Relaxed structures from a DFT study of interstitial H near the interface of HfO2 on In-terminated InAs(001)

They can include metastable forms and reference structures, such as a clean host or a free molecule. Learned potentials proposed many of the starting structures, and made any amorphous part.

A periodic cell (As40H3Hf42In48O95, charge -1), relaxed in r2SCAN:
228
Lattice="12.2171 0 0 0 12.2171 0 -0.5656 0.4822 28.2393" pbc="T T T"
O 0.888 0.739 0.044
In 12.056 2.76 0.248
In 5.909 3.26 0.208
In 8.634 6.886 0.407
In 9.312 11.913 0.434
In 2.875 0.108 0.727
In 2.785 6.522 0.752
As 10.689 7.973 1.582
As 1.226 4.638 1.699
As 7.386 4.9 1.692
As 10.382 1.623 1.844
As 7.377 10.797 1.765
As 4.581 1.675 1.914
As 4.55 8.031 1.858
As 1.318 10.686 2.017
In 2.913 3.246 3.235
In 11.93 6.247 3.188
In 9.055 9.302 3.227
In 8.868 3.306 3.26
In 5.995 0.112 3.42
In 12.019 0.135 3.357
In 5.923 6.338 3.359
In 2.912 9.279 3.499
As 1.375 1.717 4.781
As 4.364 4.785 4.823
As 10.456 4.76 4.788
As 1.291 7.682 4.825
As 7.528 7.83 4.818
As 7.462 1.734 4.872
As 4.44 10.858 4.946
As 10.461 10.851 4.861
In 12.045 3.243 6.285
In 12.033 9.296 6.334
In 2.854 0.195 6.368
In 8.975 0.185 6.399
In 5.882 3.245 6.361
In 2.83 6.243 6.404
In 8.985 6.288 6.371
In 5.996 9.313 6.39
As 10.541 1.734 7.835
As 4.416 7.789 7.848
As 1.37 10.821 7.848
As 4.348 1.735 7.906
As 1.282 4.745 7.92
As 7.405 4.796 7.869
As 10.519 7.789 7.897
As 7.479 10.845 7.935
In 9.006 3.287 9.311
In 12 12.327 9.331
In 5.883 6.3 9.438
In 2.887 9.274 9.408
In 5.868 12.365 9.379
In 2.809 3.24 9.457
In -0.133 6.361 9.488
In 9.047 9.33 9.469
As 7.461 1.734 10.75
As 1.264 1.652 10.9
As 10.446 4.823 10.927
As 10.711 10.722 10.938
As 4.415 10.805 10.947
As 4.292 4.842 10.973
As 7.435 7.792 10.982
As 1.318 7.929 11.03
In 9.032 12.315 12.068
In 5.927 3.248 12.254
In 11.92 3.201 12.376
In 2.787 12.306 12.39
In 8.822 6.167 12.542
In 2.793 6.417 12.572
In 5.949 9.314 12.567
In 11.937 9.142 13
As 4.435 1.676 13.645
As 10.262 1.661 13.744
As 7.697 10.91 13.814
As 1.216 4.667 13.986
As 7.267 4.562 14.071
As 4.312 7.959 14.188
As 1.541 11.029 14.27
As 9.813 7.314 14.716
In 5.969 12.399 15.095
In 3.037 3.188 15.206
In -0.291 0.434 15.305
In 8.533 2.668 15.494
In 11.491 5.462 15.55
In 5.594 6.053 15.457
H 8.721 6.647 15.551
In 9.27 9.745 15.641
In 3.253 9.8 15.943
O 3.891 4.91 16.058
O 11.052 10.829 16.051
O 10.03 4.071 16.179
O 5.239 10.82 16.222
O 6.699 1.69 16.45
O 2.738 1.744 16.614
O -0.129 2.025 16.792
H 8.207 9.481 16.992
O 9.438 1.639 17.212
O 1.566 9.258 17.319
O 5.614 6.329 17.636
O 11.779 5.336 17.716
O 8.409 6.497 17.733
O 10.917 8.345 17.66
Hf -0.28 10.09 17.731
O 4.134 9.088 17.802
Hf 10.702 3.185 17.86
Hf 1.467 1.701 18.03
Hf 3.861 5.298 18.059
Hf 5.71 10.371 18.175
Hf 5.849 1.823 18.279
O 4.707 3.371 18.305
O 0.795 11.953 18.3
Hf 10.232 6.709 18.534
O 4.912 12.292 18.488
O 2.28 3.92 18.556
O 10.128 10.901 18.647
O 7.534 11.407 18.581
O 2.292 6.544 18.697
Hf 9.088 0.487 18.838
Hf 7.033 6.794 19.031
O 6.911 8.879 19.027
Hf 2.58 8.686 19.064
O 0.118 3.069 19.229
O 9.758 4.578 19.194
O 7.56 2.04 19.277
Hf 0.765 5.149 19.449
O 2.615 1.302 19.682
O 10.03 2.112 19.678
O 0.463 9.621 19.681
Hf 8.652 9.947 19.736
O 2.903 10.593 19.756
O 9.028 7.781 19.889
O 4.367 5.132 20.041
O 11.763 6.848 20
O 7.223 5.061 20.104
Hf 3.486 3.232 20.229
O 4.358 7.907 20.167
O 5.338 10.463 20.242
Hf 8.47 3.502 20.347
O 5.06 1.904 20.423
Hf 1.222 11.502 20.39
Hf 4.24 12.132 20.453
O 11.726 12.52 20.59
O 8.991 11.839 20.797
O 2.149 4.911 20.993
Hf 11.544 2.374 21.124
O 1.851 7.869 21.11
Hf -0.048 8.417 21.271
O 10.233 9.535 21.256
O -0.283 4.535 21.402
Hf 3.467 6.52 21.405
O 6.881 7.299 21.477
Hf 5.623 8.911 21.485
O 7.68 9.755 21.701
O 1.237 2.524 21.833
O 2.651 12.175 21.824
O 5.818 12.354 21.889
O 9.731 3.233 22.015
Hf 8.884 7.952 22.021
O 6.979 3.288 22.052
O 8.885 5.848 22.052
Hf 10.584 11.509 22.101
O 0.412 10.454 22.176
O 3.737 2.928 22.274
Hf 6.906 5.307 22.344
O 5.001 5.617 22.512
Hf 5.512 1.966 22.592
O 11.2 1.165 22.73
O 10.865 7.445 22.659
Hf 10.573 5.101 22.817
O 4.232 8.073 22.763
Hf 1.429 4.471 22.887
Hf 7.175 11.414 23.127
Hf 2.329 1.456 23.219
O 5.598 10.121 23.221
O 2.738 5.893 23.315
O 9.053 12.259 23.453
O 0.099 5.645 23.838
Hf 9.849 1.956 23.992
O 8.611 8.058 23.983
O 4.097 1.06 24.087
O 6.71 1.067 24.073
O 11.116 3.519 24.137
O 10.856 10.618 24.056
O 1.9 3.166 24.321
O 1.032 0.428 24.352
O 6.859 5.358 24.356
Hf 4.534 6.151 24.427
Hf 0.742 10.594 24.37
Hf 4.282 9.266 24.543
O 9.841 5.745 24.684
O 0.398 8.59 24.692
O 2.762 10.59 24.705
Hf 10.602 7.838 24.81
O 8.394 3.041 24.879
O 7.76 10.537 24.944
O 5.771 7.824 25.055
O 3.205 7.663 25.248
O 4.147 4.542 25.415
O 10.652 0.962 25.539
Hf 9.61 11.215 25.642
Hf 11.599 4.82 25.721
Hf 7.483 8.595 25.718
Hf 7.008 1.833 25.93
Hf 8.267 4.882 25.888
O 9.714 9.145 26.044
O 5.066 10.443 26.044
Hf 3.925 12.254 25.989
Hf 1.369 7.378 26.095
O 1.389 5.348 26.183
Hf 0.353 1.003 26.298
Hf 2.547 3.671 26.292
O 11.542 6.831 26.256
O 0.251 11.112 26.324
O 2.441 1.447 26.499
O 8.223 0.501 26.626
O 0.285 3.132 26.569
O 8.11 6.768 26.607
O 5.288 1.268 26.681
O 6.918 3.647 26.959
O 10.041 4.346 26.965
H 2.923 6.726 27.397
O 1.04 8.459 27.734
O 6.939 8.908 27.658
O 10.098 11.198 27.654
O 3.512 11.487 27.844
O 3.388 4.084 27.983
In -0.396 10.017 28.161
In 5.19 10.109 28.21

A periodic cell (As40H3Hf42In48O95, charge +1), relaxed in r2SCAN:
228
Lattice="12.2171 0 0 0 12.2171 0 -0.5656 0.4822 28.2393" pbc="T T T"
O 0.868 0.722 0.061
In 5.884 3.26 0.229
In 12.04 2.744 0.27
In 8.613 6.881 0.413
In 9.292 11.893 0.447
In 2.856 0.098 0.748
In 2.766 6.516 0.762
As 10.663 7.963 1.606
As 1.211 4.628 1.714
As 7.372 4.897 1.713
As 7.355 10.784 1.78
As 10.36 1.609 1.857
As 4.562 1.669 1.933
As 4.53 8.026 1.87
As 1.299 10.68 2.042
In 2.901 3.247 3.248
In 11.912 6.233 3.196
In 9.029 9.293 3.243
In 8.858 3.301 3.27
In 5.987 0.109 3.432
In 12.004 0.137 3.371
In 5.908 6.342 3.371
In 2.904 9.278 3.512
As 1.363 1.722 4.804
As 4.351 4.789 4.842
As 10.446 4.751 4.815
As 1.278 7.675 4.831
As 7.457 1.728 4.889
As 7.498 7.837 4.854
As 10.446 10.844 4.87
As 4.434 10.858 4.969
In 12.047 3.251 6.309
In 12.021 9.289 6.319
In 2.86 0.21 6.373
In 8.969 0.174 6.403
In 5.882 3.254 6.358
In 2.823 6.257 6.411
In 8.965 6.283 6.377
In 5.982 9.329 6.431
As 10.54 1.72 7.85
As 1.369 10.808 7.836
As 4.357 1.748 7.918
As 7.397 4.794 7.892
As 4.397 7.794 7.894
As 10.503 7.801 7.906
As 1.281 4.772 7.954
As 7.484 10.858 7.984
In 9 3.273 9.31
In -0.174 12.338 9.301
In 5.879 0.186 9.403
In 2.902 9.333 9.418
In 2.838 3.272 9.452
In 5.891 6.307 9.461
In 12.022 6.352 9.491
In 9.006 9.278 9.491
As 7.463 1.769 10.801
As 1.307 1.639 10.861
As 10.424 4.813 10.942
As 10.636 10.807 10.918
As 4.306 4.855 11.018
As 7.436 7.773 11.048
As 1.339 7.91 11.035
As 4.438 10.822 10.968
In 8.957 12.334 12.183
In 11.934 3.159 12.278
In 6.025 3.363 12.325
In 2.86 12.376 12.38
In 8.91 6.219 12.613
In 2.884 6.486 12.604
In 5.988 9.368 12.593
In 0.007 9.543 12.666
As 4.568 1.673 13.653
As 10.249 1.743 13.769
As 1.358 4.546 13.843
As 7.744 10.848 13.924
As 10.489 7.936 13.954
As 7.365 4.676 14.19
As 4.346 8.004 14.218
As 1.522 11.136 14.261
H 11.404 7.084 14.809
In 6.013 12.348 15.139
In 3.168 3.145 15.21
In 11.822 0.486 15.37
In 5.602 6.097 15.518
In 8.52 2.654 15.58
In 11.885 4.489 15.716
In 9.37 9.521 15.727
In 3.205 9.755 15.958
O 3.885 4.927 16.056
O 11.036 10.857 16.051
O 5.148 10.813 16.233
O 9.932 4.098 16.301
O 6.73 1.685 16.477
O 2.698 1.718 16.586
O -0.064 2.413 16.676
H 8.146 9.281 16.916
O 9.558 1.552 17.24
O 1.532 9.289 17.307
O 10.857 8.355 17.515
O 8.396 6.506 17.647
O 11.769 5.243 17.741
O 5.584 6.337 17.665
Hf -0.311 10.12 17.729
O 4.091 9.055 17.811
Hf 1.442 1.747 18.021
Hf 10.602 3.188 18.034
Hf 3.821 5.312 18.071
Hf 5.652 10.354 18.192
O 0.673 12.043 18.213
Hf 5.811 1.833 18.296
O 4.655 3.374 18.284
Hf 10.221 6.7 18.419
O 4.892 12.294 18.486
O 2.222 3.923 18.555
O 10.081 10.846 18.646
O 7.504 11.366 18.554
O 2.245 6.547 18.706
Hf 9.051 0.442 18.867
Hf 7.061 6.776 19.016
O 6.858 8.858 19.029
Hf 2.537 8.687 19.084
O 9.686 4.591 19.232
O 7.536 2.037 19.262
O 0.061 3.02 19.276
Hf 0.729 5.153 19.494
O 2.579 1.331 19.656
O 9.947 2.103 19.746
O 0.422 9.631 19.665
Hf 8.597 9.909 19.743
O 2.834 10.638 19.703
O 9.006 7.744 19.836
O 11.721 6.867 19.922
O 4.321 5.135 20.04
O 7.166 5.045 20.094
Hf 3.456 3.237 20.237
O 4.276 7.928 20.186
O 5.271 10.455 20.242
O 5.034 1.907 20.408
Hf 8.392 3.486 20.406
Hf 1.164 11.503 20.424
Hf 4.193 12.141 20.445
O 11.668 12.514 20.578
O 8.95 11.81 20.792
O 2.12 4.889 21.015
O 1.787 7.854 21.112
Hf 11.504 2.357 21.175
Hf -0.114 8.402 21.252
O 10.183 9.506 21.251
O -0.325 4.547 21.404
Hf 3.42 6.52 21.425
O 6.84 7.282 21.469
Hf 5.58 8.899 21.49
O 7.635 9.732 21.692
O 2.597 12.178 21.81
O 1.185 2.517 21.867
O 5.771 12.346 21.888
O 8.836 5.817 22.044
Hf 8.842 7.918 22.014
O 9.693 3.218 22.052
O 6.937 3.28 22.061
Hf 10.534 11.484 22.117
O 0.365 10.45 22.16
O 3.699 2.898 22.269
Hf 6.852 5.305 22.365
O 4.945 5.596 22.52
Hf 5.471 1.943 22.613
O 10.829 7.411 22.634
O 11.165 1.124 22.748
Hf 10.525 5.085 22.833
O 4.198 8.054 22.772
Hf 1.384 4.468 22.915
Hf 7.128 11.401 23.149
Hf 2.29 1.451 23.243
O 5.555 10.106 23.219
O 2.687 5.894 23.33
O 9.011 12.243 23.451
O 0.051 5.639 23.856
Hf 9.82 1.937 24.019
O 8.58 8.041 23.967
O 4.063 1.045 24.09
O 6.67 1.046 24.086
O 11.098 3.496 24.145
O 10.817 10.595 24.059
O 1.877 3.16 24.335
O 0.994 0.415 24.363
O 6.816 5.345 24.365
Hf 4.49 6.141 24.443
Hf 0.705 10.581 24.392
Hf 4.245 9.255 24.556
O 9.799 5.727 24.689
O 0.361 8.574 24.696
O 2.725 10.579 24.704
Hf 10.573 7.821 24.808
O 8.358 3.02 24.89
O 7.722 10.517 24.948
O 5.735 7.81 25.058
O 3.167 7.655 25.26
O 4.107 4.534 25.431
O 10.619 0.934 25.556
Hf 11.56 4.806 25.738
Hf 7.451 8.57 25.722
Hf 9.573 11.19 25.657
Hf 8.232 4.862 25.907
Hf 6.976 1.813 25.95
O 9.672 9.119 26.04
Hf 3.889 12.239 26.004
Hf 1.33 7.365 26.108
O 5.028 10.43 26.051
O 1.349 5.335 26.2
Hf 0.323 0.989 26.317
Hf 2.514 3.662 26.315
O 11.501 6.821 26.262
O 0.224 11.093 26.335
O 2.408 1.436 26.504
O 8.191 0.474 26.64
O 0.248 3.116 26.585
O 8.072 6.749 26.616
O 5.254 1.25 26.688
O 6.886 3.627 26.976
O 10 4.333 26.974
H 2.894 6.715 27.405
O 1.006 8.444 27.749
O 6.912 8.899 27.659
O 10.071 11.168 27.664
O 3.485 11.477 27.859
O 3.361 4.071 28.003
In -0.415 10.006 28.185
In 5.167 10.099 28.218

A periodic cell (As40H3Hf42In48O95, charge -1), relaxed in r2SCAN:
228
Lattice="12.2171 0 0 0 12.2171 0 -0.5656 0.4822 28.2393" pbc="T T T"
O 0.844 0.72 0.053
In 5.894 3.258 0.212
In 12.028 2.746 0.251
In 8.63 6.879 0.415
In 9.31 11.903 0.435
In 2.868 0.127 0.701
In 2.776 6.52 0.765
As 10.675 7.984 1.596
As 1.214 4.636 1.707
As 7.37 4.907 1.706
As 7.369 10.803 1.771
As 10.362 1.621 1.859
As 4.568 1.683 1.923
As 4.537 8.035 1.871
As 1.319 10.709 2.02
In 2.913 3.267 3.244
In 11.936 6.267 3.188
In 9.045 9.32 3.238
In 8.863 3.323 3.268
In 5.999 0.131 3.422
In 12.022 0.156 3.362
In 5.919 6.358 3.373
In 2.91 9.305 3.502
As 1.369 1.751 4.796
As 4.358 4.813 4.843
As 10.454 4.795 4.788
As 1.287 7.713 4.836
As 7.51 7.866 4.84
As 7.456 1.758 4.884
As 10.457 10.876 4.867
As 4.439 10.887 4.951
In 12.064 3.316 6.29
In 12.035 9.337 6.338
In 2.869 0.238 6.366
In 8.979 0.215 6.404
In 5.895 3.288 6.374
In 2.834 6.29 6.419
In 8.985 6.323 6.371
In 5.99 9.364 6.417
As 10.533 1.811 7.811
As 1.377 10.866 7.849
As 4.352 1.78 7.909
As 7.421 4.843 7.881
As 4.413 7.838 7.88
As 10.507 7.844 7.904
As 1.28 4.82 7.955
As 7.483 10.896 7.966
In -0.157 0.257 9.267
In 9.025 3.349 9.339
In 5.877 0.22 9.399
In 2.906 9.353 9.425
In 2.845 3.314 9.459
In -0.19 6.416 9.518
In 5.921 6.364 9.458
In 9.001 9.324 9.493
As 7.449 1.827 10.768
As 10.631 10.935 10.816
As 1.289 1.733 10.896
As 10.474 4.847 10.978
As 4.319 4.918 10.961
As 1.378 7.932 11.05
As 4.432 10.86 10.962
As 7.474 7.796 11.067
In 8.988 0.229 12.151
In 5.988 3.409 12.292
In 2.849 0.214 12.375
In -0.145 3.341 12.443
In 0.06 9.725 12.53
In 5.956 9.36 12.583
In 8.987 6.247 12.692
In 2.774 6.327 12.668
As 4.473 1.79 13.652
As 10.262 1.815 13.757
As 10.457 8.271 13.762
As 7.631 11.014 13.847
As 7.355 4.654 14.161
As 1.182 4.807 14.154
As 4.314 7.968 14.176
As 1.519 11.189 14.266
H 11.455 7.605 14.678
In 5.827 12.388 15.11
In 2.963 3.228 15.187
In 10.746 5.272 15.326
In 11.757 0.497 15.395
In 5.598 6.077 15.495
In 9.26 9.757 15.547
In 8.434 2.489 15.595
In 3.201 9.699 15.937
O 3.923 4.898 16.075
O 11.029 10.854 16.088
O 5.125 10.796 16.229
O 6.66 1.628 16.478
O 2.703 1.73 16.571
O 9.543 3.953 16.553
O -0.143 2.108 16.797
H 8.247 9.233 16.837
O 9.544 1.374 17.201
O 1.553 9.254 17.305
O 10.937 8.267 17.603
O 5.608 6.306 17.665
O 8.432 6.464 17.68
Hf -0.327 10.027 17.732
O 11.665 5.167 17.791
O 4.108 9.017 17.811
Hf 1.456 1.689 18.018
Hf 10.651 3.124 17.962
Hf 3.843 5.277 18.067
Hf 5.664 10.316 18.184
Hf 5.816 1.792 18.319
O 4.681 3.344 18.325
O 0.758 11.95 18.299
O 2.257 3.886 18.548
Hf 10.254 6.622 18.491
O 4.899 12.25 18.501
O 7.521 11.314 18.555
O 2.258 6.509 18.701
O 10.103 10.786 18.689
Hf 9.073 0.394 18.856
Hf 7.078 6.735 19.013
O 6.887 8.817 18.994
Hf 2.551 8.642 19.078
O 7.559 1.987 19.251
O 0.124 2.985 19.298
O 9.734 4.545 19.344
Hf 0.726 5.089 19.432
O 2.605 1.277 19.673
O 9.989 2.054 19.698
O 0.444 9.583 19.675
Hf 8.608 9.867 19.756
O 2.876 10.562 19.753
O 9.005 7.712 19.883
O 11.757 6.817 19.983
O 7.176 5.005 20.115
O 4.332 5.103 20.054
Hf 3.462 3.204 20.233
O 4.299 7.883 20.192
O 5.316 10.412 20.243
O 5.045 1.866 20.428
Hf 8.429 3.447 20.384
Hf 1.185 11.475 20.373
Hf 4.211 12.089 20.459
O 11.671 12.462 20.599
O 8.938 11.762 20.836
O 2.119 4.852 21.007
O 1.818 7.832 21.128
Hf 11.515 2.325 21.152
Hf -0.085 8.368 21.267
O 10.198 9.469 21.279
O -0.313 4.49 21.43
Hf 3.421 6.474 21.419
O 6.846 7.247 21.484
Hf 5.585 8.855 21.498
O 7.641 9.683 21.71
O 2.616 12.141 21.819
O 1.196 2.472 21.87
O 5.79 12.308 21.891
Hf 8.856 7.883 22.027
O 6.942 3.241 22.075
O 9.698 3.166 22.052
O 8.843 5.789 22.081
Hf 10.555 11.45 22.115
O 0.38 10.415 22.18
O 3.708 2.872 22.277
Hf 6.86 5.264 22.347
O 4.955 5.567 22.527
Hf 5.482 1.915 22.606
O 10.84 7.382 22.661
O 11.177 1.101 22.753
Hf 10.542 5.051 22.831
O 4.208 8.021 22.788
Hf 1.395 4.426 22.901
Hf 7.158 11.364 23.115
Hf 2.305 1.414 23.228
O 5.567 10.083 23.223
O 2.696 5.857 23.331
O 9.03 12.206 23.483
O 0.068 5.601 23.858
Hf 9.822 1.915 23.999
O 8.591 8.018 23.989
O 4.074 1.017 24.102
O 6.689 1.021 24.076
O 10.833 10.564 24.075
O 11.092 3.475 24.16
O 1.889 3.125 24.339
O 6.831 5.325 24.365
Hf 4.5 6.121 24.436
Hf 0.72 10.559 24.372
O 1.015 12.61 24.373
Hf 4.26 9.232 24.555
O 9.816 5.71 24.702
O 0.377 8.555 24.703
O 2.738 10.554 24.711
Hf 10.581 7.806 24.814
O 8.371 3.004 24.894
O 7.728 10.493 24.943
O 5.744 7.789 25.072
O 3.176 7.634 25.263
O 4.12 4.514 25.431
O 10.625 0.921 25.553
Hf 9.576 11.175 25.642
Hf 11.576 4.792 25.734
Hf 7.462 8.556 25.722
Hf 6.981 1.796 25.933
Hf 8.238 4.851 25.891
Hf 3.899 12.217 25.998
Hf 1.342 7.353 26.111
O 9.681 9.107 26.053
O 5.039 10.413 26.055
O 1.366 5.324 26.203
Hf 0.319 0.97 26.307
Hf 2.52 3.645 26.306
O 11.516 6.806 26.268
O 0.243 11.081 26.336
O 2.416 1.411 26.542
O 8.193 0.463 26.633
O 0.268 3.106 26.58
O 8.081 6.732 26.626
O 5.262 1.233 26.684
O 6.892 3.613 26.97
O 10.019 4.314 26.982
H 2.911 6.706 27.414
O 6.927 8.894 27.665
O 10.08 11.172 27.657
O 1.019 8.439 27.751
O 3.504 11.464 27.866
O 3.367 4.061 27.995
In -0.402 10.012 28.174
In 5.183 10.096 28.22

A periodic cell (As40H3Hf42In48O95, charge +1), relaxed in r2SCAN:
228
Lattice="12.2171 0 0 0 12.2171 0 -0.5656 0.4822 28.2393" pbc="T T T"
O 0.914 0.735 0.045
In 5.919 3.26 0.236
In 12.078 2.758 0.265
In 8.629 6.892 0.415
In 9.297 11.92 0.455
In 2.873 0.088 0.769
In 2.775 6.536 0.777
As 10.677 7.965 1.615
As 1.228 4.637 1.72
As 7.39 4.905 1.716
As 7.365 10.795 1.783
As 10.387 1.627 1.852
As 4.572 1.676 1.935
As 4.545 8.041 1.876
As 1.303 10.674 2.045
In 11.916 6.228 3.212
In 9.034 9.294 3.247
In 2.904 3.244 3.262
In 8.87 3.299 3.277
In 5.985 0.11 3.442
In 12.006 0.134 3.374
In 5.911 6.339 3.374
In 2.906 9.275 3.525
As 1.361 1.712 4.81
As 10.453 4.738 4.83
As 4.353 4.787 4.847
As 1.277 7.676 4.844
As 7.461 1.726 4.894
As 7.5 7.833 4.853
As 10.447 10.843 4.875
As 4.431 10.855 4.979
In 12.037 3.22 6.334
In 12.012 9.286 6.338
In 2.842 0.193 6.388
In 8.965 0.166 6.413
In 5.873 3.241 6.367
In 2.809 6.239 6.42
In 8.958 6.272 6.38
In 5.974 9.312 6.437
As 4.336 1.736 7.921
As 10.534 1.684 7.886
As 7.389 4.781 7.893
As 4.382 7.779 7.896
As 10.492 7.784 7.908
As 1.347 10.805 7.867
As 1.269 4.75 7.959
As 7.477 10.844 7.983
In 8.986 3.259 9.322
In 5.853 0.161 9.393
In 2.872 9.297 9.429
In 12.026 12.309 9.38
In 2.811 3.243 9.472
In 5.866 6.279 9.461
In 11.994 6.317 9.498
In 8.995 9.264 9.492
As 7.436 1.739 10.787
As 1.251 1.67 10.922
As 4.285 4.83 11.015
As 10.395 4.795 10.956
As 1.335 7.838 11.038
As 7.404 7.766 11.03
As 10.643 10.709 10.98
As 4.401 10.806 10.959
In 8.964 12.315 12.137
In 5.978 3.313 12.313
In 11.902 3.209 12.394
In 2.804 12.344 12.367
In 2.763 6.325 12.647
In 8.913 6.269 12.6
In 5.919 9.316 12.573
In -0.018 9.351 12.75
As 4.471 1.675 13.651
As 10.2 1.703 13.749
As 7.646 10.881 13.85
As 1.188 4.623 14.04
As 7.315 4.696 14.14
As 10.558 7.677 14.148
As 4.28 7.938 14.184
As 1.493 11.061 14.245
In 5.944 12.376 15.134
In 3.033 3.152 15.191
In 11.801 0.428 15.307
In 8.488 2.736 15.505
In 5.549 6.068 15.509
In 9.298 9.562 15.482
In 11.479 5.598 15.555
In 3.223 9.725 15.913
O 10.983 10.796 16.004
O 10.023 4.183 16.141
O 3.881 4.871 16.055
O 5.145 10.794 16.231
O 6.656 1.675 16.469
O 2.634 1.687 16.551
H 8.169 9.134 16.747
O -0.217 2.014 16.78
H 8.166 7.463 17.145
O 9.363 1.737 17.214
O 1.48 9.234 17.255
O 10.82 8.318 17.637
O 11.744 5.396 17.724
O 5.547 6.292 17.684
O 8.254 6.662 17.695
Hf 11.83 10.099 17.707
Hf 10.659 3.254 17.825
O 4.092 9.036 17.822
Hf 1.397 1.69 17.988
Hf 3.825 5.195 18.068
Hf 5.664 10.351 18.181
O 0.726 11.928 18.223
Hf 5.812 1.783 18.299
O 4.62 3.273 18.263
O 7.497 11.423 18.546
O 4.879 12.25 18.516
O 2.216 3.877 18.564
Hf 10.193 6.729 18.632
O 10.077 10.915 18.596
O 2.312 6.531 18.677
Hf 9.036 0.53 18.828
O 6.969 8.909 18.942
Hf 2.453 8.686 18.956
O 9.649 4.649 19.121
O 0.052 3.107 19.19
O 7.51 2.051 19.32
Hf 6.699 6.866 19.252
Hf 0.742 5.162 19.441
O 2.522 1.194 19.637
O 0.425 9.627 19.633
O 9.993 2.169 19.666
Hf 8.643 9.977 19.745
O 2.876 10.548 19.732
O 9.002 7.808 19.919
O 11.752 6.885 20.001
O 4.33 4.995 20.051
O 7.195 5.124 20.127
O 4.799 7.624 20.154
Hf 3.353 3.158 20.291
O 5.3 10.375 20.256
Hf 1.224 11.543 20.32
O 4.958 1.867 20.447
Hf 8.431 3.531 20.355
Hf 4.224 12.074 20.479
O 11.718 12.544 20.551
O 9.01 11.873 20.748
O 2.12 4.983 20.976
O 1.932 7.922 20.988
Hf 11.536 2.392 21.092
O 10.264 9.563 21.23
Hf 0.005 8.479 21.287
O -0.286 4.535 21.383
Hf 3.515 6.512 21.366
O 6.957 7.338 21.577
Hf 5.679 8.93 21.585
O 1.32 2.555 21.711
O 7.707 9.801 21.725
O 2.638 12.174 21.812
O 5.825 12.338 21.882
O 6.962 3.311 22.045
O 9.726 3.252 22
O 8.923 5.865 22.044
Hf 8.942 7.985 22.041
O 0.43 10.458 22.146
Hf 10.593 11.537 22.083
O 3.736 2.984 22.316
Hf 6.96 5.323 22.426
O 5.061 5.699 22.505
Hf 5.492 1.965 22.584
O 11.245 1.197 22.711
O 10.913 7.482 22.661
O 4.17 8.165 22.705
Hf 10.594 5.109 22.823
Hf 1.455 4.496 22.874
Hf 2.312 1.463 23.21
Hf 7.183 11.453 23.182
O 2.786 5.901 23.272
O 5.63 10.137 23.295
O 9.064 12.302 23.395
O 0.128 5.656 23.825
Hf 9.863 1.969 23.982
O 8.643 8.07 24
O 10.858 10.644 24.032
O 4.08 1.052 24.052
O 6.705 1.091 24.074
O 11.129 3.531 24.127
O 1.032 0.428 24.347
O 1.858 3.163 24.297
O 6.857 5.35 24.409
Hf 4.55 6.136 24.438
Hf 0.734 10.603 24.376
Hf 4.268 9.268 24.559
O 9.863 5.75 24.688
O 0.418 8.594 24.699
O 2.755 10.594 24.727
Hf 10.624 7.843 24.828
O 8.416 3.052 24.883
O 5.788 7.83 25.017
O 7.805 10.56 24.969
O 3.225 7.638 25.248
O 4.156 4.506 25.377
O 10.661 0.974 25.529
Hf 11.626 4.818 25.718
Hf 7.49 8.605 25.719
Hf 9.654 11.227 25.68
Hf 7.025 1.849 25.943
Hf 8.305 4.88 25.933
Hf 3.924 12.256 25.992
Hf 1.383 7.38 26.112
O 9.757 9.156 26.061
O 5.059 10.434 26.06
O 1.416 5.345 26.164
Hf 0.365 1.013 26.301
Hf 2.563 3.658 26.281
O 11.568 6.824 26.263
O 0.202 11.115 26.313
O 2.445 1.454 26.461
O 8.241 0.515 26.636
O 0.295 3.134 26.578
O 8.13 6.781 26.609
O 5.294 1.273 26.658
O 6.948 3.646 26.989
O 10.068 4.354 26.974
H 2.913 6.725 27.42
O 1.041 8.467 27.745
O 6.933 8.905 27.654
O 10.097 11.204 27.691
O 3.508 11.505 27.845
O 3.41 4.073 27.962
In -0.406 10.008 28.181
In 5.186 10.111 28.22
